r2SCAN with spin–orbit coupling predicts that C1 Lu1 Rh3 in Pm3̄m, cubic (structure optimized with r2SCAN) has a ballistic conductance per unit area across the (001) plane of 0.0699 ×10¹⁵ S/m², a ballistic conductance per unit area across the (110) plane of 0.0614 ×10¹⁵ S/m² and a ballistic conductance per unit area across the (111) plane of 0.0617 ×10¹⁵ S/m².
DFT (r2SCAN) predicts that δ-tantalum mononitride (remark: not checked against measurements; the lattice has imaginary phonons at 295 K in one or more functionals) has a ballistic conductance per unit area across the (001) plane of 1.48 ×10¹⁵ S/m², a ballistic conductance per unit area across the (110) plane of 1.65 ×10¹⁵ S/m², a ballistic conductance per unit area across the (111) plane of 1.68 ×10¹⁵ S/m² and a ⟨G/A⟩ in the ballistic limit, averaged over all plane normals of 1.62 ×10¹⁵ S/m².
DFT (r2SCAN) predicts that orthorhombic TiNiSi in Pnma, orthorhombic (DFT-r2SCAN optimised structure, b0 < a0 < c0) has a ballistic conductance per unit area across the (001) plane of 0.0606 ×10¹⁵ S/m², a ballistic conductance per unit area across the (100) plane of 0.0574 ×10¹⁵ S/m², a ballistic conductance per unit area across the (010) plane of 0.0809 ×10¹⁵ S/m², a ballistic conductance per unit area across the (110) plane of 0.0772 ×10¹⁵ S/m², a ballistic conductance per unit area across the (101) plane of 0.0586 ×10¹⁵ S/m² and a ballistic conductance per unit area across the (011) plane of 0.0780 ×10¹⁵ S/m².
hybrid DFT (HSE06) gives Ca2 Li2 O10 Ta3 in I4/mmm, tetragonal (structure optimized with r2SCAN) a ballistic conductance per unit area across the (001) plane of 0.00525 ×10¹⁵ S/m², a ballistic conductance per unit area across the (100) plane of 0.205 ×10¹⁵ S/m², a ballistic conductance per unit area across the (110) plane of 0.208 ×10¹⁵ S/m², a ballistic conductance per unit area across the (101) plane of 0.203 ×10¹⁵ S/m² and a ballistic conductance per unit area across the (111) plane of 0.207 ×10¹⁵ S/m².
DFT (PBEsol) predicts that As1 Cu1 Pt1 S2 in Cmc2₁, orthorhombic (DFT-r2SCAN optimised structure, a0 < c0 < b0) (remark: its Fermi surface is small, so slight doping could change this greatly; it has a gap, or nearly one, in some functional, so may be no metal) has a ballistic conductance per unit area across the (001) plane of 0.0392 ×10¹⁵ S/m², a ballistic conductance per unit area across the (100) plane of 0.0455 ×10¹⁵ S/m², a ballistic conductance per unit area across the (010) plane of 0.0324 ×10¹⁵ S/m², a ballistic conductance per unit area across the (110) plane of 0.0452 ×10¹⁵ S/m², a ballistic conductance per unit area across the (101) plane of 0.0440 ×10¹⁵ S/m² and a ballistic conductance per unit area across the (011) plane of 0.0386 ×10¹⁵ S/m².
DFT (PBEsol) gives LaIrGe in I41md (r2SCAN structure) a ballistic conductance per unit area across the (001) plane of 0.177 ×10¹⁵ S/m², a ballistic conductance per unit area across the (100) plane of 0.227 ×10¹⁵ S/m², a ballistic conductance per unit area across the (110) plane of 0.225 ×10¹⁵ S/m², a ballistic conductance per unit area across the (101) plane of 0.229 ×10¹⁵ S/m² and a ballistic conductance per unit area across the (111) plane of 0.227 ×10¹⁵ S/m².
LAK gives Al2 Hf6 Pt1 in P6̄2m, hexagonal (structure optimized with r2SCAN) a ballistic conductance per unit area across the (0001) plane of 0.899 ×10¹⁵ S/m², a ballistic conductance per unit area across the (101̄0) plane of 0.204 ×10¹⁵ S/m², a ballistic conductance per unit area across the (112̄0) plane of 0.205 ×10¹⁵ S/m² and a ballistic conductance per unit area across the (101̄1) plane of 0.813 ×10¹⁵ S/m².
r2SCAN with spin–orbit coupling gives Ni2 Sn1 Y2 in Immm, orthorhombic (r²SCAN geometry, a < b < c setting) a ballistic conductance per unit area across the (001) plane of 0.486 ×10¹⁵ S/m², a ballistic conductance per unit area across the (100) plane of 0.502 ×10¹⁵ S/m², a ballistic conductance per unit area across the (010) plane of 0.394 ×10¹⁵ S/m², a ballistic conductance per unit area across the (110) plane of 0.472 ×10¹⁵ S/m², a ballistic conductance per unit area across the (101) plane of 0.507 ×10¹⁵ S/m² and a ballistic conductance per unit area across the (011) plane of 0.426 ×10¹⁵ S/m².
DFT (PBEsol) predicts that TiP-type HfP in P63/mmc (r2SCAN structure) has a ballistic conductance per unit area across the (0001) plane of 0.223 ×10¹⁵ S/m², a ballistic conductance per unit area across the (101̄0) plane of 0.306 ×10¹⁵ S/m², a ballistic conductance per unit area across the (112̄0) plane of 0.311 ×10¹⁵ S/m² and a ballistic conductance per unit area across the (101̄1) plane of 0.301 ×10¹⁵ S/m².
r2SCAN with spin–orbit coupling predicts that B4 Nb3 in Immm, orthorhombic (r²SCAN geometry, a < b < c setting) has a ballistic conductance per unit area across the (001) plane of 0.614 ×10¹⁵ S/m², a ballistic conductance per unit area across the (100) plane of 0.807 ×10¹⁵ S/m², a ballistic conductance per unit area across the (010) plane of 0.715 ×10¹⁵ S/m², a ballistic conductance per unit area across the (110) plane of 0.725 ×10¹⁵ S/m², a ballistic conductance per unit area across the (101) plane of 0.799 ×10¹⁵ S/m² and a ballistic conductance per unit area across the (011) plane of 0.710 ×10¹⁵ S/m².
r2SCAN with spin–orbit coupling gives Au2 In1 Lu2 in P4/mbm, tetragonal (structure optimized with r2SCAN) a ballistic conductance per unit area across the (001) plane of 0.630 ×10¹⁵ S/m², a ballistic conductance per unit area across the (100) plane of 0.268 ×10¹⁵ S/m², a ballistic conductance per unit area across the (110) plane of 0.259 ×10¹⁵ S/m², a ballistic conductance per unit area across the (101) plane of 0.599 ×10¹⁵ S/m² and a ballistic conductance per unit area across the (111) plane of 0.573 ×10¹⁵ S/m².
LAK gives Li1 Rh3 in Imm2, orthorhombic (DFT-r2SCAN optimised structure, a0 < c0 < b0) a ballistic conductance per unit area across the (111) plane of 1.32 ×10¹⁵ S/m².
RPBE predicts that gallium in Cmcm, orthorhombic (remark: not checked against measurements; the lattice has imaginary phonons at 295 K in one or more functionals) has a ballistic conductance per unit area across the (001) plane of 1.17 ×10¹⁵ S/m², a ballistic conductance per unit area across the (100) plane of 0.948 ×10¹⁵ S/m², a ballistic conductance per unit area across the (010) plane of 1.01 ×10¹⁵ S/m², a ballistic conductance per unit area across the (110) plane of 0.967 ×10¹⁵ S/m², a ballistic conductance per unit area across the (101) plane of 1.09 ×10¹⁵ S/m² and a ballistic conductance per unit area across the (011) plane of 1.13 ×10¹⁵ S/m².
hybrid DFT (HSE06) predicts that C2 Co1 Lu1 in Amm2, orthorhombic (r²SCAN geometry, a < b < c setting) has a ballistic conductance per unit area across the (001) plane of 0.182 ×10¹⁵ S/m², a ballistic conductance per unit area across the (100) plane of 0.301 ×10¹⁵ S/m², a ballistic conductance per unit area across the (010) plane of 0.209 ×10¹⁵ S/m², a ballistic conductance per unit area across the (110) plane of 0.273 ×10¹⁵ S/m², a ballistic conductance per unit area across the (101) plane of 0.284 ×10¹⁵ S/m² and a ballistic conductance per unit area across the (011) plane of 0.212 ×10¹⁵ S/m².
hybrid DFT (HSE06) gives Li1 Pt2 in Fd3̄m, cubic (structure optimized with r2SCAN) a ballistic conductance per unit area across the (001) plane of 0.597 ×10¹⁵ S/m², a ballistic conductance per unit area across the (110) plane of 0.598 ×10¹⁵ S/m² and a ballistic conductance per unit area across the (111) plane of 0.551 ×10¹⁵ S/m².
r2SCAN with spin–orbit coupling predicts that Cu4 Hf3 Si4 in Immm, orthorhombic (r²SCAN geometry, a < b < c setting) has a ballistic conductance per unit area across the (001) plane of 0.386 ×10¹⁵ S/m², a ballistic conductance per unit area across the (100) plane of 0.365 ×10¹⁵ S/m², a ballistic conductance per unit area across the (010) plane of 0.501 ×10¹⁵ S/m², a ballistic conductance per unit area across the (110) plane of 0.406 ×10¹⁵ S/m², a ballistic conductance per unit area across the (101) plane of 0.361 ×10¹⁵ S/m² and a ballistic conductance per unit area across the (011) plane of 0.479 ×10¹⁵ S/m².
r2SCAN with spin–orbit coupling predicts that Ba1 Ga1 Ge1 in P6₃/mmc, hexagonal (structure optimized with r2SCAN) has a ballistic conductance per unit area across the (0001) plane of 0.261 ×10¹⁵ S/m², a ballistic conductance per unit area across the (101̄0) plane of 0.315 ×10¹⁵ S/m², a ballistic conductance per unit area across the (112̄0) plane of 0.316 ×10¹⁵ S/m² and a ballistic conductance per unit area across the (101̄1) plane of 0.314 ×10¹⁵ S/m².
LAK gives Al2 Cu1 Ir1 in Cmme, orthorhombic (DFT-r2SCAN optimised structure, a0 < c0 < b0) a ballistic conductance per unit area across the (111) plane of 0.0971 ×10¹⁵ S/m².
hybrid DFT (HSE06) predicts that D022 VNi₃ (remark: not checked against measurements; this method has a lower state, which isn't used) has a ballistic conductance per unit area across the (001) plane of 0.563 ×10¹⁵ S/m², a ballistic conductance per unit area across the (100) plane of 0.593 ×10¹⁵ S/m², a ballistic conductance per unit area across the (110) plane of 0.637 ×10¹⁵ S/m², a ballistic conductance per unit area across the (101) plane of 0.586 ×10¹⁵ S/m², a ballistic conductance per unit area across the (111) plane of 0.629 ×10¹⁵ S/m² and a ⟨G/A⟩ in the ballistic limit, averaged over all plane normals of 0.602 ×10¹⁵ S/m².
LAK gives Ag1 Ca1 in Cmcm, orthorhombic (remark: not checked against measurements) a ballistic conductance per unit area across the (111) plane of 0.593 ×10¹⁵ S/m² and a ⟨G/A⟩ in the ballistic limit, averaged over all plane normals of 0.568 ×10¹⁵ S/m².
DFT (PBEsol) predicts that CsCl-type ScCd (structure optimized with r2SCAN) has a ballistic conductance per unit area across the (001) plane of 0.593 ×10¹⁵ S/m², a ballistic conductance per unit area across the (110) plane of 0.671 ×10¹⁵ S/m² and a ballistic conductance per unit area across the (111) plane of 0.688 ×10¹⁵ S/m².
DFT (PBEsol) predicts that Ca1 Ge2 Zn2 in I4/mmm, tetragonal (structure optimized with r2SCAN) has a ballistic conductance per unit area across the (001) plane of 0.354 ×10¹⁵ S/m², a ballistic conductance per unit area across the (100) plane of 0.390 ×10¹⁵ S/m², a ballistic conductance per unit area across the (110) plane of 0.394 ×10¹⁵ S/m², a ballistic conductance per unit area across the (101) plane of 0.389 ×10¹⁵ S/m² and a ballistic conductance per unit area across the (111) plane of 0.393 ×10¹⁵ S/m².
r2SCAN with spin–orbit coupling predicts that Sb1 Sn1 Ti1 in Fddd, orthorhombic (r²SCAN geometry, a < b < c setting) has a ballistic conductance per unit area across the (111) plane of 0.361 ×10¹⁵ S/m².
LAK gives hcp Re in P63/mmc (r2SCAN structure) (remark: the lattice has imaginary phonons at 295 K in one or more functionals) a ballistic conductance per unit area across the (0001) plane of 1.46 ×10¹⁵ S/m², a ballistic conductance per unit area across the (101̄0) plane of 1.02 ×10¹⁵ S/m², a ballistic conductance per unit area across the (112̄0) plane of 1.02 ×10¹⁵ S/m² and a ballistic conductance per unit area across the (101̄1) plane of 1.13 ×10¹⁵ S/m².